According to HSE06 with spin–orbit coupling, conduction-band electrons in MgBi$_{2}$Ba$_{3}$O$_{9}$ in P-3m1 has a S at carrier concentration 1e+18 cm⁻³ and T = 300 K of -265 uV/K, a S at carrier concentration 1e+19 cm⁻³ and T = 300 K of -102 uV/K and a S at carrier concentration 1e+20 cm⁻³ and T = 300 K of -28 uV/K. According to r2SCAN with spin–orbit coupling, conduction-band electrons in AgZr$_{2}$P$_{3}$O$_{12}$ in R-3c (remark: The electrons are so heavy that they may hop rather than move in bands, which the calculation assumes) has a S at carrier concentration 1e+18 cm⁻³ and T = 300 K of -690 uV/K, a S at carrier concentration 1e+19 cm⁻³ and T = 300 K of -492 uV/K, a S at carrier concentration 1e+20 cm⁻³ and T = 300 K of -299 uV/K and a S at carrier concentration 1e+21 cm⁻³ and T = 300 K of -116 uV/K. At the r2SCAN with spin–orbit coupling level, conduction-band electrons in Au$_{2}$SrF$_{8}$ in I422 shows a S at carrier concentration 1e+18 cm⁻³ and T = 300 K of -710 uV/K, a S at carrier concentration 1e+19 cm⁻³ and T = 300 K of -512 uV/K, a S at carrier concentration 1e+20 cm⁻³ and T = 300 K of -316 uV/K and a S at carrier concentration 1e+21 cm⁻³ and T = 300 K of -132 uV/K. At the r2SCAN with spin–orbit coupling level, hole carriers in half-Heusler SnAuEr in F-43m (remark: The undoped crystal's own electrons and holes change the coefficient by 10 μV/K or more up to 10²⁰ per cm³ at 300 K, up to 10²⁰ at 600 K and up to 10²⁰ at 900 K, and the second set's often at heavier doping and lower temperature too. Those values, of which some even have their sign reversed, hang on the overlap, and on giving electrons and holes the same relaxation time. r2SCAN can close a real gap. In the DFT code and without spin-orbit coupling, HSE06 gives these bands a gap of 0.20 eV) shows a S at carrier concentration 1e+18 cm⁻³ and T = 300 K of -36 uV/K, a S at carrier concentration 1e+19 cm⁻³ and T = 300 K of -24 uV/K, a S at carrier concentration 1e+20 cm⁻³ and T = 300 K of 59 uV/K and a S at carrier concentration 1e+21 cm⁻³ and T = 300 K of 23 uV/K. According to r2SCAN with spin–orbit coupling, conduction-band electrons in Sc$_{4}$Se$_{5}$S in C2/m (remark: The undoped crystal's own electrons and holes change the coefficient by 10 μV/K or more up to 10²⁰ per cm³ at 300 K, up to 10²⁰ at 600 K and up to 10²⁰ at 900 K, and the second set's often at heavier doping and lower temperature too. Those values hang on the overlap, and on giving electrons and holes the same relaxation time. r2SCAN can close a real gap. HSE06 gives these bands a gap of 0.40 eV) has a S at carrier concentration 1e+18 cm⁻³ and T = 300 K of -32 uV/K, a S at carrier concentration 1e+19 cm⁻³ and T = 300 K of -40 uV/K, a S at carrier concentration 1e+20 cm⁻³ and T = 300 K of -69 uV/K and a S at carrier concentration 1e+21 cm⁻³ and T = 300 K of -12 uV/K. According to r2SCAN with spin–orbit coupling, hole carriers in HgAg$_{4}$Ge$_{2}$S$_{7}$ in Cc (remark: The undoped crystal's own electrons and holes change the coefficient by 10 μV/K or more up to 10¹⁹ per cm³ at 900 K, and the second set's often at heavier doping and lower temperature too. Those values, of which some even have their sign reversed, hang on the gap, and on giving electrons and holes the same relaxation time. r2SCAN usually makes a gap too narrow. HSE06 gives these bands a gap of 1.62 eV) has a S at carrier concentration 1e+18 cm⁻³ and T = 300 K of 583 uV/K, a S at carrier concentration 1e+19 cm⁻³ and T = 300 K of 385 uV/K, a S at carrier concentration 1e+20 cm⁻³ and T = 300 K of 192 uV/K and a S at carrier concentration 1e+21 cm⁻³ and T = 300 K of 34 uV/K. At the HSE06 with spin–orbit coupling level, conduction-band electrons in AuBa$_{2}$As in Fm-3m shows a S at carrier concentration 1e+18 cm⁻³ and T = 300 K of -460 uV/K, a S at carrier concentration 1e+19 cm⁻³ and T = 300 K of -265 uV/K, a S at carrier concentration 1e+20 cm⁻³ and T = 300 K of -100 uV/K and a S at carrier concentration 1e+21 cm⁻³ and T = 300 K of -28 uV/K. According to HSE06 with spin–orbit coupling, holes in NbOI2 in C2 has a S at carrier concentration 1e+18 cm⁻³ and T = 300 K of 605 uV/K, a S at carrier concentration 1e+19 cm⁻³ and T = 300 K of 409 uV/K, a S at carrier concentration 1e+20 cm⁻³ and T = 300 K of 226 uV/K and a S at carrier concentration 1e+21 cm⁻³ and T = 300 K of 90 uV/K. According to HSE06 with spin–orbit coupling, hole carriers in ε-TaN in P-62m has a S at carrier concentration 1e+18 cm⁻³ and T = 300 K of -1 uV/K, a S at carrier concentration 1e+19 cm⁻³ and T = 300 K of -1 uV/K, a S at carrier concentration 1e+20 cm⁻³ and T = 300 K of 0 uV/K and a S at carrier concentration 1e+21 cm⁻³ and T = 300 K of 0 uV/K. According to HSE06 with spin–orbit coupling, conduction-band electrons in Sr$_{3}$Li$_{4}$Si$_{2}$N$_{6}$ in C2/m has a S at carrier concentration 1e+18 cm⁻³ and T = 300 K of -514 uV/K, a S at carrier concentration 1e+19 cm⁻³ and T = 300 K of -317 uV/K, a S at carrier concentration 1e+20 cm⁻³ and T = 300 K of -133 uV/K and a S at carrier concentration 1e+21 cm⁻³ and T = 300 K of -31 uV/K. According to HSE06 with spin–orbit coupling, electrons in Cu2CdSiSe2S2 in Fmm2 has a S at carrier concentration 1e+18 cm⁻³ and T = 300 K of -282 uV/K, a S at carrier concentration 1e+19 cm⁻³ and T = 300 K of -114 uV/K and a S at carrier concentration 1e+20 cm⁻³ and T = 300 K of -31 uV/K. At the HSE06 with spin–orbit coupling level, hole carriers in pseudobrookite Ti$_{2}$MgO$_{5}$ shows a S at carrier concentration 1e+18 cm⁻³ and T = 300 K of 625 uV/K, a S at carrier concentration 1e+19 cm⁻³ and T = 300 K of 429 uV/K, a S at carrier concentration 1e+20 cm⁻³ and T = 300 K of 248 uV/K and a S at carrier concentration 1e+21 cm⁻³ and T = 300 K of 135 uV/K. At the r2SCAN with spin–orbit coupling level, hole carriers in Td-WTe$_{2}$ (remark: The undoped crystal's own electrons and holes change the coefficient by 10 μV/K or more up to 10²⁰ per cm³ at 300 K, up to 10²¹ at 600 K and up to 10²¹ at 900 K, and the second set's often at heavier doping and lower temperature too. Those values, of which some even have their sign reversed, hang on the overlap, and on giving electrons and holes the same relaxation time. r2SCAN can close a real gap. HSE06 gives these bands no gap) shows a S at carrier concentration 1e+18 cm⁻³ and T = 300 K of -18 uV/K, a S at carrier concentration 1e+19 cm⁻³ and T = 300 K of -15 uV/K, a S at carrier concentration 1e+20 cm⁻³ and T = 300 K of 14 uV/K and a S at carrier concentration 1e+21 cm⁻³ and T = 300 K of 77 uV/K. At the HSE06 with spin–orbit coupling level, conduction-band electrons in orthorhombic perovskite CoYO$_{3}$ shows a S at carrier concentration 1e+18 cm⁻³ and T = 300 K of -651 uV/K, a S at carrier concentration 1e+19 cm⁻³ and T = 300 K of -454 uV/K, a S at carrier concentration 1e+20 cm⁻³ and T = 300 K of -263 uV/K and a S at carrier concentration 1e+21 cm⁻³ and T = 300 K of -112 uV/K. According to HSE06 with spin–orbit coupling, conduction-band electrons in CuAu-ordered Ga$_{2}$SbAs in P-4m2 has a S at carrier concentration 1e+18 cm⁻³ and T = 300 K of -178 uV/K, a S at carrier concentration 1e+19 cm⁻³ and T = 300 K of -112 uV/K and a S at carrier concentration 1e+20 cm⁻³ and T = 300 K of -43 uV/K. At the r2SCAN with spin–orbit coupling level, conduction-band electrons in Mg$_{2}$AgF$_{5}$ in Cmcm shows a S at carrier concentration 1e+18 cm⁻³ and T = 300 K of -423 uV/K, a S at carrier concentration 1e+19 cm⁻³ and T = 300 K of -231 uV/K and a S at carrier concentration 1e+20 cm⁻³ and T = 300 K of -78 uV/K.